First-principles data

r2SCAN meta-GGA run on TiMoB2(113) (space group #38) finished: specific surface energy = 3.53 J/m²
r2SCAN meta-GGA run on Y7In8GeTe16(0001) (space group #166) finished: specific surface energy = 0.15 J/m²